Simulation summary

AlMn2V in No. 123 by MACE-MPA-0 (machine-learned potential) → energy relative to the Fm-3m order 31.12 meV/atom
Ga2LiPd in No. 221 by AM05 (remark: doubtful: it includes the strain energy of another functional's geometry) → energy relative to the Fm-3m order 67.52 meV/atom
Br6Cs2PbSn in No. 123, P4/mmm-ordered, unlike-pair fraction 67% by r2SCAN+D3(BJ) (remark: doubtful: it includes the strain energy of another functional's geometry) → energy relative to the Fm-3m order 0.234 meV/atom
ordered Ba0.5Ca0.5TiO3 in No. 123, P4/mmm-ordered, unlike-pair fraction 67% by PET-OMAD-S (machine-learned potential) → energy relative to the Fm-3m order -6.793 meV/atom
Cs2HgSe in Pm-3m by DFT (PBE) → energy relative to the Fm-3m order 57.76 meV/atom